Ti5MoCo4 (P4/mmm), +1.5% biaxial strain in the (110) plane | DFT (LDA) | electronic density of states near the Fermi level (within about 0.2 eV): 1.073 states/eV per atom
CaGeF<sub>6</sub> (R-3m) | SevenNet-0 (machine-learned potential) | structural energy difference relative to the R-3 form: 106.3 meV per atom
CuNbO3 (C2/m), +3% biaxial strain in the (100) plane | DFT-PBEsol | E<sub>strained</sub> − E<sub>unstrained</sub>: 6.923 meV per atom | mean in-plane stress σ<sub>∥</sub> (positive = tensile): 2.711 GPa
TiO (titanium oxide) (P-6m2) | DFT-r2SCAN | density: 5.528 g/cc | mean nearest-neighbour (NN) spacing: 2.146 angstrom | a: 2.804 angstrom | cell length c: 2.818 angstrom | mean O-site bond distance (CN = 6): 2.146 angstrom; vs measured: TiO (cubic, Fm-3m): density = 4.917 g/cm³ (298 K, macroscopic density, quenched from 1000 C, vacancy-containing)
La<sub>2</sub>YScO<sub>6</sub> (lanthanum yttrium scandium oxide) (P1) | DFT-PBEsol | polycrystalline shear modulus in the Voigt-Reuss-Hill approximation: 50.21 GPa | polycrystalline Young's modulus (Hill): 134.2 GPa | ω<sub>max</sub>(Γ) of the simulation cell: 583.8 cm^-1 | mixing energy relative to Y<sub>3</sub>ScO<sub>6</sub> and La<sub>3</sub>ScO<sub>6</sub> in the R-3 structure: 11.02 meV per atom | Voigt-Reuss-Hill Poisson ratio ν<sub>VRH</sub>: 0.337 | polycrystalline longitudinal elastic wave velocity v<sub>l</sub>: 6.090 km s⁻¹
NiCo2Si2 (P3m1), on the lattice of NiCo2Ge2 | DFT (LDA) | electronic density of states near the Fermi level (within about 0.2 eV): 0.810 states/eV per atom
L12 TiNi<sub>3</sub> (Pm-3m) | DFT-PBEsol | formation energy per atom: -0.5 eV atom⁻¹; vs measured: TiNi3 (P63/mmc): formation enthalpy = -140.16 kJ/mol (298 K)
In<sub>4</sub>AlGaP<sub>2</sub>As<sub>4</sub> (Cm), -0.75% biaxial strain in the (001) plane | DFT-PBEsol | average volume per atom: 25 Å³ per atom
MgGa2Se4 (P-42m) | PET-OMAD-S (machine-learned potential) | polycrystalline shear modulus in the Voigt-Reuss-Hill approximation: 19.64 GPa | polycrystalline Young's modulus (Hill): 50.61 GPa | C11: 61.46 GPa | C12: 43.03 GPa | C13: 26.35 GPa | C33: 51.70 GPa
HfGaSe (P4/nmm) | DFT-PBEsol | electronic density of states near the Fermi level (within about 0.2 eV): 0.443 states/eV per atom | polycrystalline shear modulus in the Voigt-Reuss-Hill approximation: 52.67 GPa | polycrystalline Young's modulus (Hill): 137.6 GPa | C11: 161.3 GPa | C12: 137.5 GPa | C13: 66.42 GPa
Cu3Au-type ZrPt<sub>3</sub>, +1.5% biaxial strain in the (001) plane | MACE-MPA-0 (machine-learned potential) | frequency of the lowest Γ-point optical mode (negative values denote imaginary frequencies): 99.62 cm^-1
ordered In<sub>0.75</sub>Al<sub>0.25</sub>P (R3m), +2.25% shear strain between [11-20] and [0001] | DFT-r2SCAN | frequency of the lowest Γ-point optical mode (negative values denote imaginary frequencies): 46.41 cm^-1